According to DFT (PBEsol), β-cristobalite SiO2 (I-42d) (+1% biaxial strain in the (001) plane) (remark: doubtful) has an orientation-averaged phonon thermal conductivity at 300 K of 8.789 W m⁻¹ K⁻¹, a lattice thermal conductivity perpendicular to the c axis at 300 K of 9.119 W m⁻¹ K⁻¹, a κL,c(300 K) of 8.130 W m⁻¹ K⁻¹ and a κl,avg (300 K, no isotope scattering) of 8.802 W m⁻¹ K⁻¹. In experiments on unstrained SiO2 (amorphous, fused silica (transparent)), the thermal conductivity is 1.38 W/(m K). In experiments on unstrained SiO2 (quartz, P3121), the thermal conductivity is 11.1 W/(m K) (single crystal, along c, 311 K, high vacuum apparatus). In experiments on unstrained SiO2 (α-quartz, P3121), the thermal conductivity is 6.2 W/(m K) (single crystal, in the basal plane, 293 K).
According to PET-OMat-S (machine-learned potential), Ruddlesden-Popper Ba2SnO4 (I4/mmm) (+1.6% uniaxial strain along [001]) has an orientation-averaged phonon thermal conductivity at 300 K of 3.591 W m⁻¹ K⁻¹, a lattice thermal conductivity perpendicular to the c axis at 300 K of 4.301 W m⁻¹ K⁻¹, a κL,c(300 K) of 2.171 W m⁻¹ K⁻¹ and a κl,avg (300 K, no isotope scattering) of 3.604 W m⁻¹ K⁻¹.
According to DFT (PBEsol), zinc-blende aluminum monophosphide has an orientation-averaged phonon thermal conductivity at 300 K of 86.18 W m⁻¹ K⁻¹ and a κl,avg (300 K, no isotope scattering) of 86.18 W m⁻¹ K⁻¹. When AlP (F-43m) is measured, the thermal conductivity is 92 W/(m K) (cubic).
According to DFT (PBEsol), lithium fluoride (LiF) (+0.5% biaxial strain parallel to (111)) has an orientation-averaged phonon thermal conductivity at 300 K of 13.15 W m⁻¹ K⁻¹, a lattice thermal conductivity perpendicular to the c axis at 300 K of 13.10 W m⁻¹ K⁻¹, a κL,c(300 K) of 13.26 W m⁻¹ K⁻¹ and a κl,avg (300 K, no isotope scattering) of 13.23 W m⁻¹ K⁻¹. In the lab, unstrained LiF (Fm-3m) shows a thermal conductivity of 10 W/(m K) (single crystal, 273 K) and a thermal conductivity of 0.1 W/(cm K) (273 K, lattice part, isotopically pure 7Li). In the lab, unstrained LiF (cubic, Fm-3m) shows a thermal conductivity of 11.3 W/(m K).